Simulation summary

Tl4KF5 in I4/m by DFT (r2SCAN) → theoretical band-gap energy 3.35 eV
Cs2Sr3I8 in C2/m by r²SCAN+SOC → spin splitting of the valence band 0.00 meV, valence-band spin-splitting coefficient α 0.00 eV Å, conduction-band spin splitting Δc 0.00 meV, linear spin-splitting coefficient of the conduction band 0.00 eV Å
AgCaSr in I4mm by DFT (r2SCAN) → real dielectric function ε1(633 nm) -10, imaginary part of the dielectric function at 633 nm 5.4
Tl3CsTe2 in Immm by r²SCAN+rVV10 → Cs 5p electron count per atom (filled states) 5.9, DOS-weighted average of E − E_VBM over occupied Cs 5p states -9.24 eV, Tl 6s electron count per atom (filled states) 1.8, DOS-weighted average of E − E_VBM over occupied Tl 6s states -5.43 eV, Tl 6p electron count per atom (filled states) 1.2, Te 5s electron count per atom (filled states) 1.8
Cs2CdCr4O14·2H2O in P-1 by DFT (r2SCAN) → modulus of rigidity (G) 8.6 GPa, tensile modulus 23.0 GPa, Poisson's ratio σ 0.34, volumetric mass density 3.32 g/cm³, bulk modulus 22.1 GPa, universal elastic anisotropy (AU) 0.93
Sr2V2O7 in C2/m by DFT (r2SCAN) → hole mass along the b-axis 2.6 m_e, hole mass 3° off the c-axis 3.4 m_e, hole effective mass at 3 degrees from the direction perpendicular to the bc plane 10 m_e
Al3Ir2NiSc3 in P-62m by DFT (r2SCAN) → ε″ (interband, 3 eV) 15, ε″ (interband, 5 eV) 7.8
SrCaTiNbO6 in F-43m by r²SCAN+U → unscreened intraband plasma energy 3.56 eV, lowest plasmon energy 1.66 eV, transparency bandwidth above the plasmon resonance 2.81 eV, solar absorptance of an opaque sample 58 %, luminous transmittance T_lum for a 10 nm thin film 96 %, average interband ε₂ between 800 and 2500 nm 0.16
VNp3K4Te8 in R-3m by r²SCAN+rVV10 → K 3p electron count per atom (filled states) 6.0, K 3p-band center vs. EF (occupied states) -14.21 eV, Np 6d electron count per atom (filled states) 2.1, Np 5f electron count per atom (filled states) 4.1, Np 5f-band center vs. EF (occupied states) -0.87 eV, V 3d electron count per atom (filled states) 3.7
Co3TaSc2 in Cmmm by DFT (r2SCAN) → modulus of rigidity (G) 81.5 GPa, tensile modulus 204 GPa, Poisson's ratio σ 0.25, volumetric mass density 8.18 g/cm³, bulk modulus 136 GPa, universal elastic anisotropy (AU) 0.01
TiSr2GeO6 in Fm-3m by DFT (r2SCAN) → mean Sr Bader volume 15.0 Å^3, mean Ti Bader volume 6.7 Å^3, mean Ge Bader volume 5.9 Å^3, mean O Bader volume 12.0 Å^3
ZnAu2Pd2La in Cmmm by DFT (r2SCAN) → unscreened intraband plasma energy 5.00 eV, minimum principal-axis bare plasma energy ħω_p,min 3.54 eV, lowest plasmon energy 8.84 eV, −ε′/ε″ (633 nm) 0.19, solar absorptance of an opaque sample 38 %, luminous transmittance T_lum for a 10 nm thin film 31 %